HfInNb (space group I4mm, no. 107), neutral Nb-on-In antisite defect (Nb(In)), 27-atom cell, chemical potentials of the pure elements / r²SCAN / defect formation energy 0.08 eV
CoCu2 (001) surface (space group P2/m, no. 10), film 6.2 angstroms in thickness / HSE06 (remark: doubtful: it includes the strain energy of another functional's geometry) / surface energy 1.53 J/m²
potassium lanthanum sulfide (11-20) surface (space group R-3m, no. 166), film 12.7 angstroms in thickness / r²SCAN / electron affinity 1.85 eV
α-lithium metaaluminate (space group R-3m, no. 166) / GW (G0W0@PBE) / calculated band gap 9.14 eV
PSSb2Sc4 (space group P2/m, no. 10), neutral Sb vacancy (V(Sb)) (site 1 of 2), 32-atom cell, chemical potentials of the pure elements / r²SCAN / defect formation energy 2.68 eV
Y2CuAs2 (space group P63/mmc) / PBEsol / lowest optical phonon at the zone centre (negative if imaginary) 72.05 cm⁻¹
HfNiSi2Ti (space group I-4m2, no. 119) / r²SCAN / energy of formation -0.54 eV per atom
Ca4AuAg2In (space group R-3m), Y substituting for Ca (14-fold site), 1 in 16 / r2SCAN+SOC / density of states within about 0.4 eV of the Fermi level 0.534 states/eV per atom
Br4Cs2Mg (100) surface (space group I4/mmm, no. 139), film 10.7 angstroms in thickness / HSE06 / mean distance to the nearest neighbour 2.929 Å / distance between the film's outermost nuclei 8.807 Å / shortest distance between two atoms 2.583 Å
orthorhombic SiS2 (space group Ibam), Pt substituting for Si, 1 in 16 / r2SCAN+D3(BJ) / calculated gap between filled and empty levels 1.033 eV
Mo2SeTe3 (space group P2/m, no. 10), As atom occupying a Se lattice site (As(Se)), substituted fraction x = 1/4 / MACE-MPA-0 (machine-learned potential) (remark: doubtful: it includes the strain energy of another functional's geometry) / substitution energy 1.27 eV
BaIrP (110) surface (space group Cmce, no. 64), film 9.1 angstroms in thickness / r²SCAN (remark: doubtful) / work function 2.85 eV
La4Mg3Sc (110) surface (space group P4/mmm, no. 123), film 5.5 angstroms in thickness / PBEsol / density of states within about 0.2 eV of the Fermi level 1.688 states/eV per atom
La2Pd6B (space group R-3m), (0001) surface, 20.5 Å film / optPBE-vdW / work function 3.98 eV
PdPt2Zn3Zr3 (space group P-62m, no. 189) / r²SCAN / energy of formation -0.83 eV per atom
Sb8Te3 (space group C2/m), neutral Sb interstitial, 33-atom cell, Sb-rich / rVV10 / defect formation energy 1.94 eV
AuPt2Sn4, (0001)-cut slab, film thickness ~9 Å, plane indexed on the ordered lattice, Si replacing the outermost Sn atoms / HSE06 (remark: doubtful) / density of states within about 0.2 eV of the Fermi level 0.447 states/eV per atom
In3Sn (111) surface (space group Pm-3m, no. 221), film 10.8 angstroms in thickness / r²SCAN (remark: doubtful) / density of states within about 0.2 eV of the Fermi level 0.497 states/eV per atom
HfMoN2 (space group P-6m2) / LDA / density of states within about 0.4 eV of the Fermi level 0.433 states/eV per atom
W3Cr2 (space group P4/mmm) / PET-OMat-S (machine-learned potential) / energy of formation 0.05 eV per atom
Co8Fe4GeSi3 (space group P4/mmm, no. 123) / PET-OMat-S (machine-learned potential) (remark: doubtful: it relaxed to a cell whose proportions differ from the given one's by over 8%) / volume 11.2 Å³ per atom
Hf2Co2Zn (space group Immm) / HSE06 / density of states within about 0.2 eV of the Fermi level 0.553 states/eV per atom
IrV3Zr2 (space group R-3m, no. 166), Pt atom occupying an Ir lattice site (Pt(Ir)), 25% Pt-doped / HSE06 (remark: doubtful: the average over energy may be far from the value at the Fermi level itself, and can even change the other way) / density of states within about 0.4 eV of the Fermi level 0.471 states/eV per atom
CsAcSSe (space group R3m), (11-20) surface, 4.5 Å film / sX-LDA (remark: doubtful: it includes the strain energy of another functional's geometry) / surface energy 0.52 J/m²
MoS4Ta (space group Pc, no. 7), two-dimensional crystal, 2-layer stack / r2SCAN+D3(BJ) / mean distance to the nearest neighbour 2.417 Å / height between the outermost atoms 9.157 Å / mean spacing of the layers 6.065 Å
MgRh4Ge6 (space group I-42m), neutral N interstitial, 33-atom cell / rVV10 / density of states within about 0.4 eV of the Fermi level 0.245 states/eV per atom
C2N5Ti7 (space group C2/m, no. 12), P atom occupying a N lattice site (P(N)) (site 2 of 3), 10% P-doped / r²SCAN / density of states within about 0.4 eV of the Fermi level 0.377 states/eV per atom
Bi2OS2 (space group Cmc2_1, no. 36) / r²SCAN / onset of strong absorption (10 per μm) 2.411 eV / reflectance at 589 nm 36.02 % / refractive index at 589 nm 3.999 / refractive index at 193 nm 1.234 / extinction coefficient at 193 nm 2.016
LiYW2O8 (space group P2/c), neutral W-on-Y antisite, 48-atom cell / optB86b-vdW / net spin moment of the cell 2.999 μB / largest spin moment on one atom 1.992 μB
AlCHf2 MAX phase (11-20) surface, film 4.9 angstroms in thickness / r²SCAN / surface energy 2.46 J/m²
Ca3Al3Si2TaO14 (space group P321), Ge substituting for Al, 1 in 9 / HSE06 / lattice constant a 8.021 Å / lattice constant c 4.965 Å / mean distance from the doped site to its 4 nearest neighbours 1.891 Å / change in volume per atom 0.950 %
Au6CoMnPd (space group Cm, no. 8) / HSE06 / net moment 0.75 μB per atom